formula, case, method, remark, transition-state energy referenced to the vapour-phase reactant [eV], "transition-state destabilization relative to the clean surface, both energies referenced to the gas (positive = less stable) [eV]"
elementary step Al(CH3)3* → Al(CH3)2* + CH3* on Rh(111) at an F precoverage of 9.9 nm⁻², slab cell with a surface area of 1.01 nm², optB88-vdW//rev-vdW-DF2, "the same calculation in rev-vdW-DF2 missed its lab check on clean surfaces' barriers; only an estimate, as no saddle converged; a reactant or product has no intact minimum", -4.14, -1.99